Computed values

Compound, System, Method, Remark, "Lattice relaxation energy in charge state 0, starting from the relaxed structure of charge state -1 [eV]", "S (q = 0, from the q = -1 geometry)", "ħΩ (charge 0, 0/-1 configuration coordinate) [meV]", "Lattice relaxation energy in charge state -1, starting from the relaxed structure of charge state 0 [eV]", "S (q = -1, from the q = 0 geometry)", "ħΩ (charge -1, 0/-1 configuration coordinate) [meV]"
4H-silicon carbide, "O–C complex (O_i–C_i), net spin 0 μB at charge 0 and 1 μB at charge -1, in a metastable form at charge 0", DD-r2SCAN, such values missed their lab check, 0.49, 6.1, 75, 0.51, 6.0, 79